First-principles data

- HfZrO4 (space group Pc), Ta on Hf's site, polar orthorhombic phase, Hf and Zr in alternate (001) planes, charge -1, spin 1, about C1 symmetry: DD-PBE0 on HSE06 geometries total spin-up minus spin-down population of the Hf atoms 0.06 electrons, total spin-up minus spin-down population of the O atoms 0.51 electrons, total spin-up minus spin-down population of the Ta atoms 1.24 electrons, total spin-up minus spin-down population of the Zr atoms 0.19 electrons
- monoclinic HfO2 (space group P21/c), In on Hf's site next to Zr on Hf's site, charge +1, spin 1, about C1 symmetry: DD-PBE0 on HSE06 geometries total spin-up minus spin-down population of the Hf atoms -0.05 electrons, total spin-up minus spin-down population of the In atoms 0.00 electrons, total spin-up minus spin-down population of the O atoms 2.07 electrons, total spin-up minus spin-down population of the Zr atoms -0.02 electrons